Within rev-vdW-DF2, the reaction Co(iPr-amd)2(g) + 2 SiH3Cl(g) → CoSi2(s) + 4 CH3CCH(g) + 2 CH3CN(g) + 8 H2(g) + N2(g) + 2 HCl(g) (iPr-amd: N,N'-diisopropylacetamidinate) (remark: this method missed its lab check, putting depositions too far uphill) is found to have an E_elec(products) − E_elec(reactants) of 12.29 eV, a Gibbs free energy of reaction at 200 °C and 1 bar partial pressure of each gas of 0.62 eV, a Gibbs free energy of reaction at 300 °C and 1 bar partial pressure of each gas of -1.39 eV and a Gibbs free energy of reaction at 400 °C and 1 bar partial pressure of each gas of -3.41 eV.
Within r2SCAN+rVV10//rev-vdW-DF2, the reaction ScCp2Cl(g) + 10 SiHCl3(g) → ScSi(s) + 6 SiCl4(g) + 3 SiCl2(g) + 5 C2H2(g) + 9/2 H2(g) + HCl(g) (remark: this method missed its lab check, putting depositions too far uphill) is found to have an E_elec(products) − E_elec(reactants) of 19.43 eV, a Gibbs free energy of reaction at 200 °C and 1 bar partial pressure of each gas of 12.99 eV, a Gibbs free energy of reaction at 300 °C and 1 bar partial pressure of each gas of 11.82 eV and a Gibbs free energy of reaction at 400 °C and 1 bar partial pressure of each gas of 10.64 eV.
the reaction Pt(acac)2(g) + 19 O3(g) → Pt(s) + 6 CO2(g) + 4 CO(g) + 19 O2(g) + 7 H2O(g) (acac: acetylacetonate) was studied in optB88-vdW//rev-vdW-DF2 (remark: this method missed its lab check, putting depositions too far uphill), where its E_elec(products) − E_elec(reactants) equals -61.38 eV, its Gibbs free energy of reaction at 200 °C and 1 bar partial pressure of each gas equals -72.78 eV, its Gibbs free energy of reaction at 300 °C and 1 bar partial pressure of each gas equals -75.14 eV and its Gibbs free energy of reaction at 400 °C and 1 bar partial pressure of each gas equals -77.45 eV.
Within RPBE//rev-vdW-DF2, the reaction 1/3 [CuCl]3(g) + 1/4 (CH3)2NNH2(g) → Cu(s) + 1/4 CH2NH(g) + 1/4 HCN(g) + HCl(g) (remark: this method missed its lab check, putting depositions too far uphill) is found to have an E_elec(products) − E_elec(reactants) of 0.43 eV, a Gibbs free energy of reaction at 200 °C and 1 bar partial pressure of each gas of -0.28 eV, a Gibbs free energy of reaction at 300 °C and 1 bar partial pressure of each gas of -0.40 eV and a Gibbs free energy of reaction at 400 °C and 1 bar partial pressure of each gas of -0.53 eV.
the reaction Rh(EtCp)(chd)(g) + 13/2 O3(g) → Rh(s) + C6H6(g) + 7 CO2(g) + 11/2 H2O(g) (chd: 1,3-cyclohexadiene) was studied in r2SCAN+rVV10//rev-vdW-DF2 (remark: this method missed its lab check, putting depositions too far uphill), where its E_elec(products) − E_elec(reactants) equals -52.03 eV, its Gibbs free energy of reaction at 200 °C and 1 bar partial pressure of each gas equals -55.86 eV, its Gibbs free energy of reaction at 300 °C and 1 bar partial pressure of each gas equals -56.71 eV and its Gibbs free energy of reaction at 400 °C and 1 bar partial pressure of each gas equals -57.55 eV.
Within rev-vdW-DF2, the reaction MoH2Cp2(g) + 2/3 H2(g) → Mo(s) + 10/3 CH3CCH(g) (remark: this method missed its lab check, putting depositions too far uphill) is found to have an E_elec(products) − E_elec(reactants) of 4.32 eV, a Gibbs free energy of reaction at 200 °C and 1 bar partial pressure of each gas of 2.51 eV, a Gibbs free energy of reaction at 300 °C and 1 bar partial pressure of each gas of 2.12 eV and a Gibbs free energy of reaction at 400 °C and 1 bar partial pressure of each gas of 1.74 eV.
the reaction CoCp2(g) + 10 O2(g) → Co(s) + 10 CO2(g) + 5 H2(g) was studied in rev-vdW-DF2 (remark: this method missed its lab check, putting depositions too far uphill), where its E_elec(products) − E_elec(reactants) equals -41.04 eV, its Gibbs free energy of reaction at 200 °C and 1 bar partial pressure of each gas equals -43.48 eV, its Gibbs free energy of reaction at 300 °C and 1 bar partial pressure of each gas equals -43.88 eV and its Gibbs free energy of reaction at 400 °C and 1 bar partial pressure of each gas equals -44.29 eV.
Within optB88-vdW//rev-vdW-DF2, the reaction NiCp(NO)(g) + 5/2 [AlH(CH3)2]2(g) → NiAl(s) + AlCp(g) + 3 Al(CH3)3(g) + HCHO(g) + 3 H2(g) + 1/2 N2(g) (remark: this method missed its lab check, putting depositions too far uphill) is found to have an E_elec(products) − E_elec(reactants) of 0.52 eV, a Gibbs free energy of reaction at 200 °C and 1 bar partial pressure of each gas of -3.13 eV, a Gibbs free energy of reaction at 300 °C and 1 bar partial pressure of each gas of -3.81 eV and a Gibbs free energy of reaction at 400 °C and 1 bar partial pressure of each gas of -4.49 eV.
Within r2SCAN+rVV10//rev-vdW-DF2, Co(CO)4(g) + 2 SiH3Cl(g) → CoSi(s) + SiCl2(g) + 4 CO(g) + 3 H2(g) (remark: this method missed its lab check, putting depositions too far uphill) is found to have an E_elec(products) − E_elec(reactants) of 2.92 eV, a Gibbs free energy of reaction at 200 °C and 1 bar partial pressure of each gas of -0.35 eV, a Gibbs free energy of reaction at 300 °C and 1 bar partial pressure of each gas of -0.96 eV and a Gibbs free energy of reaction at 400 °C and 1 bar partial pressure of each gas of -1.58 eV.
the reaction 2 Ni(CH2CHCH2)Cp(g) + 7 Al(C2H5)3(g) → Ni2Al3(s) + 2 Al(CH2CHCH2)(C2H5)2(g) + 2 AlCp(g) + 17 C2H4(g) + 17/2 H2(g) was studied in rev-vdW-DF2 (remark: this method missed its lab check, putting depositions too far uphill), where its E_elec(products) − E_elec(reactants) equals 12.19 eV, its Gibbs free energy of reaction at 200 °C and 1 bar partial pressure of each gas equals -2.65 eV, its Gibbs free energy of reaction at 300 °C and 1 bar partial pressure of each gas equals -5.25 eV and its Gibbs free energy of reaction at 400 °C and 1 bar partial pressure of each gas equals -7.82 eV.
Within RPBE//rev-vdW-DF2, the reaction W((CH3)3CN)2(N(CH3)2)2(g) + 24 N2O(g) → W(s) + 12 CO2(g) + 15 H2(g) + 26 N2(g) (remark: this method missed its lab check, putting depositions too far uphill) is found to have an E_elec(products) − E_elec(reactants) of -51.29 eV, a Gibbs free energy of reaction at 200 °C and 1 bar partial pressure of each gas of -73.44 eV, a Gibbs free energy of reaction at 300 °C and 1 bar partial pressure of each gas of -77.20 eV and a Gibbs free energy of reaction at 400 °C and 1 bar partial pressure of each gas of -81.05 eV.
the reaction Hf(CH3O)(MeCp)2(CH3)(g) + SiH3CH3(g) → HfSi(s) + 2 cyclo[C(CH2)CHCHCHCH](g) + HCHO(g) + 2 H2(g) + 2 CH4(g) was studied in r2SCAN+rVV10//rev-vdW-DF2 (remark: this method missed its lab check, putting depositions too far uphill), where its E_elec(products) − E_elec(reactants) equals 5.29 eV, its Gibbs free energy of reaction at 200 °C and 1 bar partial pressure of each gas equals 1.69 eV, its Gibbs free energy of reaction at 300 °C and 1 bar partial pressure of each gas equals 1.04 eV and its Gibbs free energy of reaction at 400 °C and 1 bar partial pressure of each gas equals 0.38 eV.